When a 4-atom Mo cluster on bare hexagonal La₂O₃(0001) (lowest flat-lying form) is calculated with r2SCAN+rVV10 (remark: the flat form isn't level), the shortest Mo-Mo distance within the cluster is 2.25 Å, the shortest distance to a surface O atom is 2.02 Å, the net Bader charge on the cluster is 0.33 e, the net Hirshfeld spin moment on the cluster is 0.0 μB and the adhesion energy against the free cluster frozen in this shape (positive if bound) is 5.36 eV.